Computed values

When CsCdBi in P4/nmm is calculated with r²SCAN+rVV10, the electric field gradient (EFG) V_zz at cesium nuclei is 0.70 ×10²¹ V/m², the η of the EFG at Cs is 0.00, the Cs NQCC (absolute value) is 0.058 MHz, the highest pure quadrupole resonance frequency of cesium is 0.012 MHz, the electric field gradient (EFG) V_zz at cadmium nuclei is -1.02 ×10²¹ V/m² and the η of the EFG at Cd is 0.00. We ran r²SCAN on NaEuTiNbO6F in Imma and found that its electric field gradient (EFG) V_zz at sodium nuclei is -1.01 ×10²¹ V/m², its η of the EFG at Na is 0.32, its Na NQCC (absolute value) is 2.53 MHz, its highest pure quadrupole resonance frequency of sodium is 1.29 MHz, its electric field gradient (EFG) V_zz at titanium nuclei is 4.25 ×10²¹ V/m² and its η of the EFG at Ti is 0.44.